| Compound | System | Theory | Remark | Electric quadrupole coupling constant C_Q of the O-17 nucleus [MHz] |
|---|---|---|---|---|
| amorphous In2O3 | O atom (bonded to 4 In; 2.72 Å from the defect) at an O vacancy (charge +2; the missing O was bonded to 4 In; nearest metals In at 2.1 Å, In at 2.2 Å, In at 2.9 Å, In at 3.0 Å and In at 3.9 Å) | HSE06 on r2SCAN geometries | such values missed their lab check; a learned potential made the glass | 1.29 |